First-principles data

Task: estimate the HSE06 result for V_O + S near the interface of o-Hf0.5Zr0.5O2(100) on amorphous SiO2 (orthorhombic Hf0.5Zr0.5O2 side, distance to interface 1 = 0.3 Å) (remark: one site in one model; the passivant doesn't stay bonded at the defect; its depth differs with its charge; this method missed its lab check).
Answer: 33S isotropic hyperfine interaction at the main spin-bearing atom, charge state +5 40.8 MHz